First-principles data

Formula & System & Functional & Remark & Areal density of Zr(film)–W(electrode) contacts [per nm²] & Shortest Zr(film)–W(electrode) distance [angstrom] & ⟨d⟩ of Zr(film)–W(electrode) contacts [angstrom] \\
\hline
MFM capacitor at V = 0 (film: Pca21 ZrO$_{2}$ (001), both electrodes: W (110)) & 8 cation planes thick, bcc W strained to fit the film, abrupt single-domain model, polarization counted from cubic fluorite, with 1/2 O added and 1/2 H added for each outermost cation at its top interface, polarized toward the top interface, at the interface that the polarization points toward & r2SCAN+rVV10 & not checked against measurements & 27.5 & 2.86 & 3.40 \\